| Crystal | Space group | Case | Functional | Solution energy of Re relative to its pure element [eV] | Rhenium solution energy E_sol at saturation [eV] | Re solute misfit volume ΔV [Å^3] |
|---|---|---|---|---|---|---|
| Ti2GeSi3 | C2221, #20 | dilute Re impurity | r2SCAN | -0.76 | 0.31 | -5.6 |
| IrB2 | Pmmn, #59 | dilute Re impurity | r2SCAN | -1.05 | 0.33 | -0.4 |
| Ti2GeSi | P21/m, #11 | dilute Re impurity | r2SCAN | 0.73 | 1.52 | -3.3 |